With HISS, we obtain for Au on a lattice site in cubic diamond (carbon) (μ_tot(q = 0) = 3 μB, μ_tot(q = -1) = 2 μB) a configuration coordinate displacement ΔQ for the 0/-1 transition of 1.42 amu^½ Å and a peak atomic displacement for the 0/-1 charge-state pair of 0.09 angstrom.
With PBEsol on HSE06 geometries, we obtain for N on O's site next to Y on Al's site in alpha-Al2O3 (R-3c) (charge 0, spin 1/2, about C1 symmetry, nucleus: Al with 5 O at 1.86 to 2.01 Å and 1 N at 1.99 Å, 1.99 Å from the atom with the most spin) a ²⁷Al quadrupolar coupling constant of -4.89 MHz and an atomic spin population (Voronoi partitioning) of 0.001 electrons.
With LDA on r²SCAN+rVV10 geometries, we obtain for (001)-oriented polar orthorhombic HfO2 (space group Pca2_1) between short-circuited (110)-oriented tungsten electrodes (8 cation planes thick, bcc W strained to fit the film, abrupt single-domain model, polarization counted from cubic fluorite, with 1/2 O removed for each outermost cation at its top interface, polarized toward the top interface) (remark: the same calculation in HSE06 missed its lab check) a φBn at the interface where P points from the electrode into the film of 1.40 eV, a Schottky barrier for electrons ΦBn (P toward the contact) of 1.18 eV, a p-type Schottky barrier with polarisation pointing away from the interface of 2.89 eV and a Schottky barrier for holes ΦBp (P toward the contact) of 3.11 eV.
With PBEsol on HSE06 geometries, we obtain for the complex formed by a Mg dopant on a Si site and a Cl dopant on a C site in 4H-carborundum (4H polytype, charge 0, spin 1/2, on the hexagonal site of C and the quasi-cubic site of Si, about C1 symmetry, nucleus: Cl with 3 Si at 2.21 to 2.47 Å and 1 Mg at 2.32 Å, part of the defect, 2.47 Å from the atom with the most spin) an atomic spin population (Voronoi partitioning) of 0.021 electrons.
With HSE06 at r²SCAN's lattice, we obtain for the complex formed by a Sn dopant on a Hf site and a S dopant on an O site in monoclinic hafnium(IV) oxide (charge +4, at a 3-fold site of O, C1 symmetry, local vibrational mode: the 2nd highest of 2, mainly a stretch of O-S) (remark: its lab check passed, but had no case like this) a harm. freq. of 915 cm-1.
With ωB97M-V/SMD//B3LYP-D4 with 12 explicit outer waters, we obtain for the reaction [Sc(C2H5NO2)(OH)(H2O)4]²⁺ ⇌ [Sc(C2H4NO2)(OH)(H2O)4]⁺ + H⁺ in aqueous solution (ligand, in any protonation state: glycinate) (remark: this method missed its lab check; the method's mean absolute error on like measurements is 1.6 log units) an acid dissociation exponent at 25 °C of 4.8 and a ΔrG° at 25 °C of 27.6 kJ mol⁻¹.
Calculations on Hf at the Σ19 (116)[1-10] symmetric tilt grain boundary in bcc Mo (one solute atom per 0.61 nm²) with RPBE (remark: the same calculation in r2SCAN missed its lab check) yield a min E_seg vs. substitutional solute in bulk Mo (E_seg < 0: segregation favored) of -1.14 eV.
With harmonic transition-state theory on RPBE//rev-vdW-DF2, we obtain for the reaction Rh(Me-amd)(CO)2* → Rh(CO)2* + Me-amd* on Rh(111) precovered with 10.2 Si per nm² (1.57 nm² cell, Me-amd: N,N'-dimethylacetamidinate) (remark: the surface itself rearranges; may be too fast, as any rise to the separated fragments isn't counted) a log10 kf(200 °C) in s⁻¹ of 11.7, a log10 kf(300 °C) in s⁻¹ of 11.9, a log10 kf(400 °C) in s⁻¹ of 12.0 and a log10 of the reactive sticking probability at 300 °C of 0.0.
Calculations on the H⁺-consuming complexation of aqueous [Nb(SO4)(OH)3(H2O)2] by HSO4⁻ yielding [NbO(HSO4)(SO4)(H2O)3] and H2O (ligand, in any protonation state: sulfate) with DLPNO-CCSD(T)/CBS//B3LYP-D4 plus ωB97M-V/SMD solvation with no outer waters and a literature proton hydration energy (remark: not checked against measurements, and ωB97M-V/SMD's mean absolute error on binding constants is 9.3 log units) yield a log K value for the reaction at 25 °C of 4.2.
With LAK on r²SCAN geometries, we obtain for an O atom (bonded to 1 In, 1 Ga and 2 Zn; 3.63 Å from the defect) at an O vacancy holding one H (charge +1; as H on metal; the missing O was bonded to 2 Ga and 2 Zn; nearest metals Zn at 1.7 Å, Ga at 1.9 Å, Ga at 2.3 Å, Zn at 2.4 Å and Ga at 3.4 Å) in amorphous indium gallium zinc oxide with an atomic ratio of In:Ga:Zn = 1:3:2 (remark: such values missed their lab check; a learned potential made the glass) a ¹⁷O quadrupole coupling constant (C_Q) of 3.41 MHz.
Calculations on the reactant complex of the gas-phase ligand exchange NbH3Cp2 + Al(CH3)3 → NbH3(CH3)Cp + Al(CH3)2Cp (singlet) with ωB97X-D3(BJ) yield a length of the Nb–C bond that is cleaved in the reaction of 2.37 angstrom, a bond order (Mayer) of the Nb–C bond broken on going from reactants to products of 2.17, a length of the Al–C bond that is cleaved in the reaction of 1.98 angstrom, a bond order (Mayer) of the Al–C bond broken on going from reactants to products of 1.05, a separation of the niobium and carbon atoms between which the reaction forms a bond of 4.00 angstrom and a Mayer bond order of the Nb–C bond formed in the reaction of 0.00.
With optB88-vdW//rev-vdW-DF2, we obtain for scission of surface-bound CH2OH into surface-bound CH2 and OH on the Al/Ru termination of RuAl(110) (remark: the same calculation in rev-vdW-DF2 missed its lab check) an Ea from the adsorbed reactant of 0.17 eV.
Calculations on the etch step (*O)SiF3 + ClF3(g) → *OClF2 + SiF4(g) (ClF3 breaking the last Si-O back bond; once the site has reacted with 2 HF) on α-cristobalite SiO2(101) with 4.9 F per nm² (1.63 nm² cell) with rev-vdW-DF2//r²SCAN+rVV10 (remark: not checked against measurements; other bonds change too) yield an energy of reaction for infinitely separated reactants and products of -0.20 eV and an energy of the adsorbed products relative to the separated reactants of -0.41 eV.
Calculations on the ligand dissociation step Al(CH3CH(CH2)CH3)(CH2CHCH2)_ads → Al(CH3CH(CH2)CH3)_ads + CH2CHCH2_ads on the Al-terminated Ni2Al3(10-11) slab with RPBE//rev-vdW-DF2 (remark: this method puts whole depositions too far uphill) yield a ΔEr (each adsorbed species calculated separately) of -0.76 eV.
With HSE06, we obtain for nitrogen vacancy (V_N) in the vicinity of the Al2O3/Al0.25Ga0.75N(0001) interface (depth 6.1 Å in Al0.25Ga0.75N, interface 2 = N-polar (000-1) Al0.25Ga0.75N meeting Al2O3, 1 Al + 3 Ga nearest neighbours) (remark: one site in one model; this method missed its lab check) a U_eff (q = +2) of -0.19 eV, a U_eff (q = +1) of 2.68 eV and a U_eff (q = 0) of 0.19 eV.
Calculations on the complex formed by a Sn dopant on an In site and a N dopant on an O site in InGaZnO4 (indium gallium zinc oxide) (P2/m, monoclinic) (with cation ordering, the In site having 6 O at 2.19 Å on average and the O site 1 Ga + 3 In at 2.15 Å on average, spin moment 1 μB at charge +1 and 0 μB at charge 0) with HISS (remark: the pair isn't bound at some charges; such values missed their lab check) yield a structural relaxation energy of the q = +1 state from the atomic positions of the q = 0 state of 1.17 eV, a SHR in charge state +1, from the geometry of charge state 0 of 36, a 1D effective phonon energy ħΩ, charge +1, +1/0 CCD of 28 meV, a structural relaxation energy of the q = 0 state from the atomic positions of the q = +1 state of 1.30 eV, a SHR in charge state 0, from the geometry of charge state +1 of 37 and a 1D effective phonon energy ħΩ, charge 0, +1/0 CCD of 32 meV.
Calculations on one P atom on free-standing single-layer 1H-WS2 with an opposite-face S divacancy of minimal separation (at the point of landing) with HSE06-D3(BJ) on r²SCAN+rVV10 geometries yield a total spin magnetic moment of 1 Bohr magnetons and a computed band gap at Γ for a periodic sheet of 79 atoms of 1.14 eV.
With ωB97M-V//ωB97X-D3(BJ), we obtain for the gas-phase addition Mo((CH3)3CN)2Cl2 + SiH4 → MoH(SiH3NC(CH3)3)((CH3)3CN)Cl2 (remark: not checked against measurements) a ΔH of reaction at 298 K of -26.2 kJ mol⁻¹, a Gibbs free energy of the products relative to the reactants at 100 °C and 1 bar of 32.5 kJ mol⁻¹, a Gibbs free energy of the products relative to the reactants at 200 °C and 1 bar of 48.1 kJ mol⁻¹, a Gibbs free energy of the products relative to the reactants at 300 °C and 1 bar of 63.5 kJ mol⁻¹ and a Gibbs free energy of the products relative to the reactants at 400 °C and 1 bar of 78.7 kJ mol⁻¹.
Calculations on the complex formed by a F dopant on a N site and a Cd dopant on a Ga site in GaN (gallium mononitride) (charge +1, atom: F with 3 Ga at 2.12 to 2.18 Å and 1 Cd at 2.39 Å, part of the defect) with HSE06 ΔSCF on r²SCAN geometries (remark: such values missed their lab check, which had only other elements) yield a F 1s core-level shift with respect to F_N in the +2 charge state of -0.38 eV.
Calculations on INT2 for Ti–O bond cleavage in Ti(OH)3-OTi(OH)3 (TiO2 cluster model) by aqueous HF2⁻ (4 further explicit waters, etchant at 1 mol/L, a path on which the metal first binds the new group; at this point: with the bond whole and a new group other than water on the metal) with ωB97M-V/SMD//B3LYP-D4 yield a Wiberg bond order between the central Ti and the leaving O of 1.26, an intrinsic atomic orbital partial charge on the central titanium atom of 1.51 e and an IAO charge on the leaving O of -0.72 e.
Calculations on initially bare Cu(100), after adsorbing 23.7 F per nm² (1.01 nm² cell) with r²SCAN+rVV10 (remark: a rebuilt layer, which a real surface needn't reach) yield a mean Bader charge before the modification, lifted surface Cu bonded to 4 F of the added atoms of -0.02 e, an average Bader charge after modification on lifted surface Cu bonded to 4 added F of 1.35 e, a pre-modification mean bond distance of intact back bonds to Cu for lifted surface Cu coordinated by 4 added F of 2.517 angstrom and a mean Cu–Cu back-bond length after modification (intact bonds, lifted surface Cu bound to 4 added F) of 3.021 angstrom.
With r2SCAN, we obtain for an In atom (bonded to 5 O and 1 H; to 5 O without the defect; 2.24 Å from the defect) at an O vacancy with one H 2.7 Å away (charge -1; as H on metal; the missing O was bonded to 1 In, 1 Ga and 1 Zn; the metals nearest to the vacant site are Ga at 1.6 Å, Zn at 1.7 Å, In at 2.3 Å, Zn at 3.2 Å and Zn at 3.7 Å) in amorphous In-Ga-Zn oxide (In:Ga:Zn = 5:1:6) (remark: not checked against measurements; a learned potential made the glass; it may ionize in a larger cell; metals trap two of the electrons, and in HSE06 such forms are almost never as stable as charge +1; without the cell's charged background, about 0.2 eV higher per unit of positive charge; with the core hole its sign may differ) an In 1s binding energy shift without final-state effects, relative to the In average in the defect-free film of -0.39 eV and a ΔEB(In 1s, initial state) with respect to the same site in the defect-free cell of -0.02 eV.
With optB86b-vdW on r²SCAN geometries, we obtain for an Os dopant on a Si site in NiSi (nickel monosilicide) (Pnma, orthorhombic) (element-rich limits at μi = μi(pure element) or where a vacancy formation energy reaches zero, other compounds neglected) (remark: not checked against measurements) a defect formation energy of dissolved Os, Ni-rich chemical potentials, bulk Os reference of 2.11 eV and a defect formation energy of dissolved Os, Si-rich chemical potentials, bulk Os reference of 3.09 eV.
With r2SCAN, we obtain for an O atom (bonded to 2 In and 1 Ga; 3.91 Å from the defect) at an O vacancy holding two H (charge +2; as one H on metal and a hydroxyl; the missing O was bonded to 1 In, 1 Ga and 2 Zn; nearest metals Zn at 2.0 Å, Zn at 2.0 Å, In at 2.2 Å, Ga at 2.4 Å and Zn at 3.4 Å) in amorphous indium gallium zinc oxide with an atomic ratio of In:Ga:Zn = 1:1:2 (remark: such values missed their lab check; a learned potential made the glass) a ¹⁷O quadrupole coupling constant (C_Q) of 5.75 MHz and a ηQ of 0.60.